Computed values

[HSE06] triclinic Cu2CdGeS2Te2 (P1, No. 1): calculated band gap = 1.09 eV
[HSE06+D3(BJ)] monoclinic NbMoS2Se2 (C2/m, No. 12), freestanding sheet, 1 layer: density of states within about 0.2 eV of the Fermi level = 0.320 states/eV per atom
[r2SCAN+D3(BJ)] orthorhombic GaB4P5 (Imm2, No. 44), neutral F interstitial defect, 30-atom cell, from the pure elements: formation energy = 0.68 eV
[LDA] (110)-oriented tetragonal Y5Cu4Ga surface (P4/mmm, No. 123), 4.9 Å film (remark: doubtful: it includes the strain energy of another functional's geometry): surface energy = 1.27 J/m2
[r2SCAN] (010)-oriented orthorhombic ZrIr6Al5 surface (Cmmm, No. 65), 18.8 Å film: work function = 5.07 eV
[LDA] FePt2Ni6 (C2/m), (100) surface, 7.7 Å film: work function = 4.69 eV
[r2SCAN] tetragonal Sr2Au3Al4Sb (P-4m2, No. 115), substitutional Zn impurity at the Au site (4-fold site), 1 in 12: substitution energy = 0.75 eV
[PBEsol] tetragonal TaNb2W3 (P4/mmm, No. 123): density of states within about 0.2 eV of the Fermi level = 0.659 states/eV per atom